First-principles data

* BiSbTe3 in P2/m, No. 10, Cl_i center, an ordered alloy: HSE06 (remark: a lower state may be missing; this method missed its lab check) q_max (stable charge states) 1 e, lower end of the stable charge-state range -1 e
* HfZrO4 in Pc, Y on Zr's site next to a vacancy of O, an ordered alloy, in its lowest form at each charge: DD-r2SCAN (remark: not checked against measurements) defect relaxation volume in charge state +2 at EF = E_VBM 5.3 Å^3, relaxation volume for q = +2, EF at the CBM 9.6 Å^3
* fluorite CeO2, Cr_Ce center: r2SCAN with HSE06 band edges (remark: a further charge may be stable; this method missed its lab check) q_max (stable charge states) 2 e
* gas-phase dissociative electron attachment e⁻ + Cu(acac)(py) → Cu(acac)⁻ + pyridine, acac: acetylacetonato, py: pyridine: B2GP-PLYP-D3(BJ)//ωB97X-D3(BJ) (remark: not checked against measurements) thermochemical threshold at 0 K 1.18 eV
* amorphous In-Ga mixed oxide with a molar In-to-Ga ratio of 1:5, Ga atom (bonded to 4 O and 1 H; to 5 O without the defect; 1.85 Å from the defect) at an O vacancy holding two H (charge 0; as two H on metals; the missing O was bonded to 3 Ga; nearest metals Ga at 1.9 Å, Ga at 1.9 Å, Ga at 2.1 Å, Ga at 3.1 Å and Ga at 3.6 Å): HSE06 on r2SCAN geometries (remark: such values missed their lab check; a learned potential made the glass) ⁷¹Ga NMR quadrupolar coupling parameter C_Q -30.3 MHz
* Te-site-doped 2H-MoTe2 (P63/mmc) with an atomic ratio F/(Te + F) of 1% (2.6×10²⁰ cm⁻³), bulk layered crystal, periodic array of neutral dopants, at the undoped r2SCAN+rVV10 lattice, site symmetry m, no spin-orbit coupling: LAK on r2SCAN+rVV10 geometries (remark: not checked against measurements; another form is close in energy, and other methods may prefer it) calculated VBM-referenced mean energy of the in-gap impurity band (IB) for majority spin 0.19 eV, calculated offset from the valence band maximum to the bottom of the majority-spin in-gap dopant band 0.19 eV, calculated in-gap impurity band (IB) upper edge for majority spin (VBM = 0) 0.20 eV, occupancy of the majority-spin in-gap impurity band 100 %, F character of the majority-spin in-gap impurity band 4 %, weight of the majority-spin in-gap impurity band on the neighbors of F 49 %
* (10-10) surface of AlN with one NH2 group bonded to each outermost aluminum and one hydrogen atom to each outermost nitrogen, band of the Al-N stretch of NH2 bonded to Al (2 modes per cell) at the reacting site after the step N-H* + Hf(NMe2)4 → N-Hf(NMe2)3* + HNMe2, 0.9 nm² cell: rev-vdW-DF2 (remark: the product may have lower forms) avg. bond length (stretching bonds) 1.841 Å
* Cl transfer to the surface (SiHCl3* → SiHCl2* + Cl*) on the Si-terminated (112) slab of tetragonal MoSi2 with a preadsorbed F layer of 14.5 atoms nm⁻², 1.24 nm² cell: rev-vdW-DF2 (remark: the layer has a lower arrangement that the search missed; the surface itself rearranges; the layer rearranges into a higher form than its reference, and a lower one may exist; may include a further rebuilding of the surface) chlorine-silicon distance in the activated complex (bond being broken) 2.52 Å, magnitude of the TS imaginary frequency with the slab atoms held fixed 193 cm⁻¹, Bader charge on the adsorbate in the transition state (net) -0.14 e, ΔE_ZPE‡ for the forward reaction -0.03 eV
* short-circuited W(110)/Pca2_1-Hf0.5Zr0.5O2(001)/W(110) heterostructure, 8 cation planes thick, ordered alloy, bcc W strained to fit the film, abrupt single-domain model, polarization counted from cubic fluorite, with Nb in place of all the outermost cations and 1/2 O added for each outermost cation at its top interface, polarized away from the top interface: PBEsol on r2SCAN+rVV10 geometries (remark: not checked against measurements) top-interface CBO shift from the stoichiometric-interface value 0.16 eV
* gas-phase negative ion formation via e⁻ + MnCl(CO)3 → Mn(CO)3 + Cl⁻: CCSD(T)//ωB97X-D3(BJ) (remark: not checked against measurements; some of this molecule's thresholds have a large triples correction; spin-contaminated) thermochemical threshold at 0 K 1.04 eV
* O at an interstitial site near the interface between the MoS2 monolayer and its amorphous HfO2 overlayer, 3.7 Å into the amorphous HfO2 from interface 2, bonded to 1 Hf + 1 O at charge +1, bonded to 3 Hf at charge -2: TASK (remark: one site in one model; shallow levels aren't counted; the defect moves or rebonds away from this site; its depth differs with its charge) stable charge q (EF at the ML MoS2 VBM) 0.00 e, ground-state defect charge q with εF at the monolayer MoS2 conduction-band minimum -2 e
* amorphous indium gallium zinc oxide with an atomic ratio of In:Ga:Zn = 1:1:2, O atom (bonded to 2 In and 2 Ga at 1.91 to 2.42 Å), defect-free, quenched sample 7: LAK on r2SCAN geometries (remark: such values missed their lab check; a learned potential made the glass; the sign means little, as η is near 1) ¹⁷O NMR quadrupolar coupling parameter C_Q 2.83 MHz